r2SCAN+U gives MnPdTeO6 [P-31c] a volume of 11.7 Å^3/atom.